- Rb3HI2 [P-3m1]: r²SCAN+rVV10 electron band mass 0.44 mₑ
- CaGe2O7Zr [C2]: r²SCAN electron band mass 0.53 mₑ
- LaRbS4Ti [P21/m]: r²SCAN+rVV10 electron band mass 2.50 mₑ
- Ba3CaO9Ru2 [P-3m1]: r²SCAN electron band mass 2.20 mₑ
- C12H14BiBr5N2 [P21/c]: r²SCAN+rVV10 electron band mass 3.40 mₑ
- C11H7Cl2NS [P21]: r²SCAN+rVV10 electron band mass 4.50 mₑ
- F2La3NbO4Se2 [Pnma]: r²SCAN electron band mass 2.30 mₑ
- O3SnSr [Cmcm]: r²SCAN electron band mass 0.35 mₑ
- Li3SbS4 [Pmn21]: r²SCAN electron band mass 1.10 mₑ
- ClLi6O5V [F-43m]: r²SCAN electron band mass 8.20 mₑ
- Ac2KNbO6 [C2/m]: r²SCAN electron band mass 2.10 mₑ
- CuF7Li3 [Cm]: r²SCAN electron band mass 1.60 mₑ